Calculated properties

Hf₂Zr₄Pt₃AuNi₂Al₆ (Cm)
functional: DFT-LDA
remark: doubtful: it includes the strain energy of another functional's geometry
mixing enthalpy with respect to Amm2 HfZr₂Pt₂NiAl₃ and Amm2 HfZr₂Au₂NiAl₃: 3.532 meV/atom